DFT results

AuNi3Sn3 [Cm, monoclinic] by PBEsol (remark: without LO-TO splitting) => highest-frequency Γ mode without LO–TO splitting 235 cm-1
In3Ga3As4Sb2 [Pm, monoclinic] by BEEF-vdW => calculated energy gap between occupied and unoccupied states 0.000 eV
Ti2Rh [I4/mmm, tetragonal] by PBEsol => electronic density of states near the Fermi level (within about 0.2 eV) 0.480 states/eV per atom, Fermi velocity averaged over the Fermi surface 4.055 10⁵ m/s
(100)-oriented Mg2Rh2Al surface [P4/mbm, tetragonal], 9.4 Å thick by LDA => electronic density of states near the Fermi level (within about 0.2 eV) 0.454 states/eV per atom